[r²SCAN] CoSi2 (space group Fm-3m), fluorite-type structure, in biaxial tension in (100), equal strains in the plane, free along its normal: volume strain ε_V at 12% in-plane biaxial strain = 14.7 %
[HSE06] Si, aluminum–gold complex (Al_Si–Au_Si), charge +1, spin 1/2, about Cs symmetry, nucleus: Si with 3 Si at 2.34 to 2.36 Å and 1 Au at 2.42 Å, with the most spin (remark: the isotropic part lacks core polarization): smallest-magnitude principal value of the ²⁹Si hyperfine tensor = -26.9 MHz, ²⁹Si A-tensor principal component of second-largest magnitude = -27.7 MHz, silicon-29 hyperfine interaction along the principal axis of strongest coupling = -112 MHz
[RPBE on rescaled rev-vdW-DF2 geometries] N replacing one Rh atom at a depth of 0.8 Å in Si-terminated RhSi(011) (MnP structure), axes b < a < c, N relaxes off the site (remark: the same calculation in rev-vdW-DF2 missed its lab check on pure metals): formation energy of substitutional N at the Rh site relative to NH3(g) − 3/2 H2(g) and Rh(s) = 3.40 eV, segregation energy relative to the equivalent site 3.3 Å below the surface (negative if this site is favored) = -0.34 eV
[r²SCAN] InGaZnO4 (space group P2/m), iridium replacing gallium, with its cations ordered, in its lowest form at each charge (remark: not checked against measurements): relaxation volume of the defect with charge 0 = 6.0 Å³
[vdW-DF2] AlMe3 adsorbed on TiN(111), with a full layer of F in the places of the next N, coverage 1.08 per nm², intact (remark: not checked against measurements; an idealized termination; counts from the monomer, though the vapour can be largely dimers): E_slab+ads − E_slab − E_ads,free = -0.48 eV
[r2SCAN ΔSCF] sandwich of non-crystalline HfO2 between TiN(001) slabs (oxygen content raised by 5.2 atoms per nm²), O atom (bonded to 1 H at 0.97 Å, 1 Ti at 2.20 Å and 2 Hf at 2.33 to 2.35 Å; bonded to the added H; 2.1 Å into the amorphous HfO2 from the electrode's outer plane) at H on O's site (2.6 Å into the amorphous HfO2 from the electrode's outer plane) in a stack (remark: atoms' shifts narrowly missed their lab check; one small model of the interface; the stack has a lower, rebuilt form; atoms move off their sites; the shift's zero is unsure by a few tenths of an eV): O 1s XPS chemical shift from the mean binding energy 3–5.5 Å from the metal electrode in defect-free amorphous HfO2 = 1.86 eV
[optB88-vdW//rev-vdW-DF2] CH2CHC(O)CHCHCHCH* + O* → CH2CHC(O)CHCHCHC* + OH* on Ni(111) (remark: the same calculation in rev-vdW-DF2 missed its lab check; close to its periodic image, so may depend on the cell's size): E_a relative to separately adsorbed reactants = 1.32 eV
[HSE06] zinc-blende BP (space group F-43m), O on P's site, charge +1: on-site IFC of O (softest axis) = 9.6 eV/Å², on-site force constant of O along the intermediate principal axis = 14.9 eV/Å², largest eigenvalue of the on-site force-constant matrix of O = 14.9 eV/Å²
[rev-vdW-DF2] Si_ad on free-standing ML 2H-WSe2 (remark: not checked against measurements): binding energy of the free neutral atom to the sheet (positive if bound) = 1.20 eV
[ωB97X-D3(BJ)] gaseous GeClI3⁻, doublet, anion of: chlorotriiodogermane: widest I–Ge–I angle = 117 deg
[harmonic transition-state theory on RPBE//rev-vdW-DF2] reaction cyclo[CCHCHCHCH]* → CHCHCHCHC* on Si-terminated TiSi(210) (axes b < c < a) (remark: a much lower path may exist): log10 of the rate constant of the forward reaction in s⁻¹ at 200 °C = -5.0, log10 of the rate constant of the forward reaction in s⁻¹ at 300 °C = -1.8, log10 of the rate constant of the forward reaction in s⁻¹ at 400 °C = 0.5, log10(k_−1/s⁻¹), reverse step, T = 300 °C = 1.9
[r2SCAN ΔSCF on r2SCAN+rVV10 geometries] Mo(110)-(2×1)-O (θ = 1/2, 3-fold hollow sites), O atom (in O4Ru; bonded to Ru, and to 3 Mo of the surface; one of 2 alike) of reacted RuO4 (split into O3Ru (on Mo) and O (on Mo)), coverage 0.89 per nm² (remark: not checked against measurements; other products may be lower): O 1s binding energy shift relative to O bonded to Ru in gas-phase RuO4 (work function of the adsorbate-free surface added) = -4.11 eV, O 1s CLS in the initial-state approximation, relative to O bonded to Ru in gas-phase RuO4, after addition of the adsorbate-free slab's work function = -1.02 eV, final-state contribution to the O 1s core-level shift relative to O bonded to Ru in gas-phase RuO4, with the work function of the adsorbate-free surface added = -3.09 eV
[harmonic transition-state theory on RPBE//rev-vdW-DF2] the reaction Hf(N(CH3)2)2(NH)* → Hf(N(CH3)2)2N* + H* on Hf/N-terminated HfN(100) (remark: the program warned about an electronic state): log10 of the rate constant of the forward reaction in s⁻¹ at 200 °C = -1.2, log10 of the rate constant of the forward reaction in s⁻¹ at 300 °C = 1.2, log10 of the rate constant of the forward reaction in s⁻¹ at 400 °C = 2.9, log10 of the reverse rate coefficient in s⁻¹ per surface site at 300 °C, for unit coverages of the reacting species = -0.9
[HSE06] monoclinic HfO2 (space group P21/c), Pd on Hf's site, in its lowest form at each charge (remark: the supercell may bias an open shell's anisotropy; not checked against measurements): formation energy change ΔE_form at the VBM for defect charge -1 and a -1.5% hydrostatic change in cell volume = 66 meV, formation energy change ΔE_form at the VBM for defect charge -1 and a +1.5% hydrostatic change in cell volume = -48 meV, formation energy at -2% (001) biaxial strain relative to the unstrained crystal, charge state -1, Fermi level at the valence band maximum = 94 meV, formation energy at +2% (001) biaxial strain relative to the unstrained crystal, charge state -1, Fermi level at the valence band maximum = -105 meV, ΔE_f (q = -1, E_F = E_VBM) at -1% strain under uniaxial stress along [100] = 65 meV, ΔE_f (q = -1, E_F = E_VBM) at +1% strain under uniaxial stress along [100] = -66 meV
[rev-vdW-DF2] RuOF(ads) on Ru(0001): shortest adsorbate-surface Ru-Ru bond length = 2.39 Å, closest O(ads)–Ru(surf) contact = 1.96 Å, d(Ru–F) in the adsorbate = 1.87 Å, d(Ru–O) in the adsorbate = 1.83 Å
[r2SCAN on r2SCAN+rVV10 geometries] amorphous Al2O3 with 7.2 OH per nm², Br atom (in Br3Si; bonded to Si; one of 3 alike) of reacted SiBr4 (split into Br3HOSi (with OH from the slab, with no bond to the surface) and Br (on Al)), coverage 0.90 per nm² (remark: one small patch, and a learned potential made the glass; the surface is metastable, as it has a lower form; other products may be lower): atoms-in-molecules (AIM) charge on Br in the ground state = -0.67 e, Q_Bader of Br (final state, incl. core-hole charge) = 0.06 e, Bader electron gain ΔN of the adsorbate in response to core ionization (overestimates the transferred charge) = 0.11, full span of initial-state Br 3d5/2 XPS shifts within the set of like atoms (highest − lowest) = 0.27 eV
[transition-state theory on CCSD(T)//PBE0-D3(BJ) with Lindemann falloff] gas-phase reaction Ta(CH3)3Cl2 → Ta(CH2)(CH3)Cl2 + CH4 (remark: the same calculation in ωB97M-V missed its lab check on main-group rates): log10 of the first-order rate constant in s⁻¹ at 300 °C under 100 Pa of N2 = -0.4
[harmonic transition-state theory on RPBE//rev-vdW-DF2] the reaction Rh(Me-amd)(CO)2* → Rh(CH3NC(CH3)NCH2)(CO)2* + H* on Al/Rh-terminated RhAl(110), Me-amd: N,N'-dimethylacetamidinate: log10 of the rate constant of the forward reaction in s⁻¹ at 200 °C = 7.3, log10 of the rate constant of the forward reaction in s⁻¹ at 300 °C = 8.5, log10 of the rate constant of the forward reaction in s⁻¹ at 400 °C = 9.4, log10 of the reverse rate coefficient in s⁻¹ per surface site at 300 °C, for unit coverages of the reacting species = 7.6, log10 of the reactive sticking probability at 300 °C = -3.2
[B3LYP-D4/C-PCM with no outer waters] CH4S(aq), singlet; ligand, in any protonation state: methanethiolate: distance from the most positive H to its bonded S atom = 1.349 Å, vibrational zero-point energy = 119.5 kJ mol⁻¹
[DD-r2SCAN] wurtzite AlN (space group P63mc), interstitial C, net spin 2 μB at charge 0 and 1 μB at charge -1, in a metastable form at charge 0 (remark: the spin is unsure; such barriers missed their lab check, and real ones can be far lower): height of the crossing point above the initial-state minimum in the configuration coordinate diagram, electron capture at q = 0 = 0.37 eV, Marcus barrier for electron capture in charge state 0 = 0.35 eV, non-radiative hole-capture barrier by Marcus theory, starting from charge state -1 = 1.87 eV
[LAK on r2SCAN geometries] cubic SiC (3C, F-43m) doped with 4.5×10²⁰ cm⁻³ Ge (0.926% of the Si sites), periodic array of neutral dopants, at the undoped r2SCAN lattice, no spin-orbit coupling (remark: not checked against measurements): v_doped/v_undoped (conduction band velocity, supercell folding corrected, at the filling level for one electron per dopant) = 1, unfolded conduction-band spectral weight at the Fermi level expected for one electron per dopant = 100 %, site-projected CB weight on Ge (at the filling level for 1 electron/dopant) = 0.7 %, contribution of the replaced host atom to the conduction band before doping, at the Fermi level for one electron per dopant = 0.7 %
[transition-state theory on r2SCAN-D4//PBE0-D3(BJ)] gas-phase reaction TaH5 + H2S → TaH4(SH) + H2 (remark: not checked against measurements; the reactants first form a complex; the barrier from the reactants' complex may be much higher): log10 of the effective first-order rate constant in s⁻¹ for 100 Pa of coreactant at 200 °C = 6.5, log10 of the effective first-order rate constant in s⁻¹ for 100 Pa of coreactant at 300 °C = 5.9, log10 of the effective first-order rate constant in s⁻¹ for 100 Pa of coreactant at 400 °C = 5.5
[r²SCAN] Mo at the Ru(0001)/Ti(0001) coincidence interface, one solute atom per 1.01 nm², matched at 16:13 surface cells, rotated by 13.9°, Ti strained by 2.2% and 2.2% (remark: not checked against measurements; an idealized interface, with no sites tried inside the Ti; the conductor would break within itself first): free-surface segregation energy E_seg (substitutional site in bulk Ru → Ti fracture surface, negative if bound) = 2.00 eV
[r²SCAN] hexagonal wurtzite AlN with a cation-site Si fraction of 4.17% and an anion-site C fraction of 4.17%, stress-free, one quasi-random Al46Si2C2N46 cell, single domain (remark: not checked against measurements): elastic stiffness constant C11 = 408 GPa, elastic stiffness constant C12 = 137 GPa, elastic stiffness constant C13 = 104 GPa, elastic stiffness constant C33 = 384 GPa, elastic stiffness constant C44 = 124 GPa
[transition-state theory on ωB97M-V//r2SCAN+rVV10] β-Si3N4(0001) with 6.0 Cl and 6.0 NH per nm², Mo(CO)6 adsorbed, 1.50 nm² cell (remark: not checked against measurements): log10(k_des/s⁻¹) for molecular desorption at 150 °C = 12.8
[r²SCAN] Al(111)/WSi2(110) heterointerface (fcc Al, C11b WSi2), listed from the bottom up, matched at 7:3 surface cells, strained by up to 2.6%, each crystal's close-packed rows turned from the last one's by 19° (remark: an idealized interface): interplanar distance across the Al/WSi2 interface (Al lower, WSi2 upper) = 2.34 Å, shortest Al-Si distance between the lower Al and the upper WSi2 = 2.58 Å, shortest Al-W distance between the lower Al and the upper WSi2 = 2.63 Å
[RPBE//rev-vdW-DF2] loss of one H atom from adsorbed AlHF2 to the Al/Ni-terminated NiAl(110) surface, leaving AlF2* and H*: activation energy (E_a) relative to the adsorbed reactant state = 0.05 eV, E_TS − E(gas-phase reactant) = -1.26 eV
[r2SCAN on r2SCAN+rVV10 geometries] α-cristobalite SiO2(101) with 4.9 Q³ silanols/nm², C atom (in a molecule with no bond to the surface; bonded to 3 H and C) of intact adsorbed EtOH, coverage 0.61 per nm²: atoms-in-molecules (AIM) charge on C in the ground state = -0.02 e, Q_Bader of C (final state, incl. core-hole charge) = -1.14 e, Bader electron gain ΔN of the adsorbate in response to core ionization (overestimates the transferred charge) = 0.05
[LAK on r2SCAN geometries] amorphous GaZnO_x (Ga/Zn = 1/1), Zn atom (bonded to 5 O; 2.54 Å from the defect) at interstitial H (charge -1; as a hydroxyl; nearest metals Ga at 2.4 Å, Ga at 2.5 Å, Zn at 2.5 Å, Ga at 2.7 Å and Ga at 2.9 Å) (remark: such values missed their lab check; a learned potential made the glass; metals trap two of the electrons, and in HSE06 such forms are almost never as stable as charge +1; includes a lasting rearrangement of the glass): ⁶⁷Zn quadrupole coupling constant (C_Q) = -15.9 MHz
[transition-state theory on rev-vdW-DF2//r2SCAN+rVV10] bare tungsten(110), reaction Hf(NEtMe)4 → Hf(NEtMe)3* + NEtMe* (Hf(NEtMe)4 = tetrakis(ethylmethylamido)hafnium) at a full inhibitor layer of bis(dimethylamino)dimethylsilane (bound by SiMe2(NMe2)2 → SiC4H12N* + C2H6N*; 1.3 per nm²), 1.48 nm² cell, gas at 10 Pa (remark: not checked against measurements; an unconfirmed saddle; the inhibitors move aside, over an unknown barrier; the top may be a constrained point on the way into the layer; with estimated vibrations): log10[k(250 °C)/s⁻¹] for the adsorbed precursor state reacting = -17.2
[PBE0-D3(BJ)] gaseous InCl(OH)2: interatomic distance between the central indium atom and the chlorine atom of the ligand = 2.323 Å, interatomic distance between the central indium atom and the oxygen atom of the ligand = 1.962 Å, central In atomic charge from intrinsic atomic orbitals = 1.30 e, net atomic charge of the central indium atom by Bader partitioning = 1.77 e
[r2SCAN+rVV10] substrate-free cubic CeO2 film (Fm-3m fluorite phase, (110) orientation, 8 cation layers), with 1 H2O taken up on each face per 42 Å² cell (remark: not checked against measurements; sensitive to the arrangement of H): interlayer separation Δz between cation planes 7 and 8 (plane 1 on the higher-vacuum-level side) = 1.809 Å